Computed values

RbAl2Ge2 (space group P-3m1), elements: metals
functional: DFT-r2SCAN
formation energy E_f of the most favorable swap defect between two different elements: 0.99 eV

triclinic Fe2Co13 (space group P-1)
functional: DFT-r2SCAN
formation energy E_f of the most favorable swap defect between two different elements: -0.07 eV

tetragonal BaCaBi (space group I4/mmm)
functional: r²SCAN+rVV10
formation energy E_f of the most favorable swap defect between two different elements: 1.04 eV

orthorhombic CuAlSnS4 (space group Imma)
functional: DFT-r2SCAN
formation energy E_f of the most favorable swap defect between two different elements: 0.03 eV

monoclinic Pr2IrSi2 (space group C2/m)
functional: DFT-r2SCAN
formation energy E_f of the most favorable swap defect between two different elements: 1.58 eV

tetragonal Ag2MgSiTe4 (space group I-42m)
functional: DFT-r2SCAN
formation energy E_f of the most favorable swap defect between two different elements: 0.11 eV

cubic NbOsGe (space group F-43m)
functional: DFT-r2SCAN
formation energy E_f of the most favorable swap defect between two different elements: 0.00 eV

MnIrSi (space group Pnma)
functional: DFT-r2SCAN
formation energy E_f of the most favorable swap defect between two different elements: 1.72 eV

AgZnInSe3 (space group Cm)
functional: r²SCAN+rVV10
formation energy E_f of the most favorable swap defect between two different elements: 0.14 eV

orthorhombic ScGe3 (space group Cmcm)
functional: DFT-r2SCAN
formation energy E_f of the most favorable swap defect between two different elements: 2.91 eV

monoclinic Y2Fe2Si2B (space group C2/m)
functional: DFT-r2SCAN
formation energy E_f of the most favorable swap defect between two different elements: 2.10 eV

LaMnFeGe2 (space group I-4m2)
functional: DFT-r2SCAN
formation energy E_f of the most favorable swap defect between two different elements: 0.07 eV

MnIr3 (space group P63/mmc)
functional: DFT-r2SCAN
formation energy E_f of the most favorable swap defect between two different elements: -0.07 eV

tetragonal Fe5Pt4 (space group I4/mmm)
functional: DFT-r2SCAN
formation energy E_f of the most favorable swap defect between two different elements: 0.26 eV

Cd3BeTe4 (space group I-42m), elements: metals
functional: DFT-HSE06
formation energy E_f of the most favorable swap defect between two different elements: 0.26 eV

tetragonal InAlSb2 (space group P-4m2)
functional: DFT-r2SCAN
formation energy E_f of the most favorable swap defect between two different elements: -0.04 eV

orthorhombic Mg2ZrIn3 (space group Cmmm)
functional: DFT-r2SCAN
formation energy E_f of the most favorable swap defect between two different elements: 0.64 eV

orthorhombic Ba2CdAs2 (space group Cmc21)
functional: DFT-r2SCAN
formation energy E_f of the most favorable swap defect between two different elements: 2.45 eV

orthorhombic calcium zirconate (space group Pnma)
functional: DFT-r2SCAN
formation energy E_f of the most favorable swap defect between two different elements: 1.96 eV

L12 FePt3, elements: metals
functional: DFT-PBEsol
formation energy E_f of the most favorable swap defect between two different elements: 0.83 eV

tetragonal silver indium selenide
functional: DFT-r2SCAN
formation energy E_f of the most favorable swap defect between two different elements: 1.04 eV

hexagonal NbMnSi (space group P-62m)
functional: DFT-r2SCAN
formation energy E_f of the most favorable swap defect between two different elements: 1.72 eV

orthorhombic Mn2Ir (space group Cmmm), elements: metals
functional: DFT-r2SCAN
formation energy E_f of the most favorable swap defect between two different elements: 0.56 eV

orthorhombic HoNiGa2 (space group Cmcm)
functional: DFT-r2SCAN
formation energy E_f of the most favorable swap defect between two different elements: 1.11 eV

L21 Ru2FeSn
functional: DFT-r2SCAN
formation energy E_f of the most favorable swap defect between two different elements: 1.09 eV

monoclinic Mn9Co4Ga11 (space group C2/m)
functional: DFT-r2SCAN
formation energy E_f of the most favorable swap defect between two different elements: -0.03 eV

tetragonal Mn2Sb (space group P4/nmm)
functional: DFT-r2SCAN
formation energy E_f of the most favorable swap defect between two different elements: 2.44 eV

orthorhombic Y2SnSe (space group Cmcm), elements: metals
functional: DFT-r2SCAN
formation energy E_f of the most favorable swap defect between two different elements: 4.31 eV

stannite copper cadmium germanium sulfide
functional: DFT-r2SCAN
formation energy E_f of the most favorable swap defect between two different elements: 0.38 eV

tetragonal Mn2Pd7Sn3 (space group I4/mmm)
functional: DFT-r2SCAN
formation energy E_f of the most favorable swap defect between two different elements: -0.16 eV

hexagonal Sc3AlN2 (space group P63/mmc)
functional: DFT-r2SCAN
formation energy E_f of the most favorable swap defect between two different elements: 2.49 eV

orthorhombic nickel arsenate
functional: r²SCAN+U
formation energy E_f of the most favorable swap defect between two different elements: 5.29 eV